At the one-shot HSE06 on r²SCAN+rVV10 orbitals and geometries level, a vacuum-separated Hf0.5Zr0.5O2 (100) slab containing 4 cation planes and constructed from the non-centrosymmetric orthorhombic structure (space group Pca2_1) (polar axis: c, ordering: alternate Hf and Zr planes, adsorbates: none) (remark: not checked against measurements; it may have no barrier to the lower form; only metastable; the k-mesh can miss a band edge) shows a bulk-referenced electron affinity (positive polarization face) of 2.82 eV and a depth of the bulk conduction band minimum below the vacuum level of the negative polar face of 2.87 eV. At the transition-state theory on ωB97M-V//r²SCAN+rVV10 level, the reaction Ge-H* + SiH4 → Ge-SiH3* + H2 on Si0.5Ge0.5(100)-2×1 surface with one hydrogen atom bonded to each end of every dimer (lateral cell area 1.22 nm², under 10 Pa of gas) (remark: not checked against measurements; one random arrangement of the alloy) shows a base-10 logarithm of the product desorption rate constant in s⁻¹ at 250 °C of 12.5. At the r2SCAN level, polar orthorhombic (Pca21) ZrO2 with uncompensated vacancies on 3.12% of the O sites (stress-free, Zr32O62 cell) (remark: not checked against measurements) shows a bulk modulus (Voigt–Reuss–Hill average) of 198 GPa and a Hill average of the shear modulus, μH of 104 GPa. According to r²SCAN+rVV10, the reaction butanal → C4H7O* + H* (by C-H scission) on OH-covered Cu2O(100) (5.6 bridging OH per nm²), a model for native Cu oxide (lateral cell area: 1.43 nm²) has a net Bader charge of the reacting Cu atom at the TS of 0.65 e, a net Bader charge of the reacting O atom at the TS of -1.17 e, a net Bader charge of the reacting C atom at the TS of -0.27 e and a net Bader charge of the reacting H atom at the TS of 0.34 e.